{"compound": "Nb4W3Mo4", "space_group": "C2/m", "system": "(110) surface, 13.3 Å film", "method": "r2SCAN+SOC", "work function Φ [eV]": 4.27}
{"compound": "LaTa4O12", "space_group": "Im-3m", "system": "Sb substituting for Ta, 1 in 8", "method": "HISS+SOC", "DOS near EF (about ±0.4 eV) [states/eV per atom]": 0.270}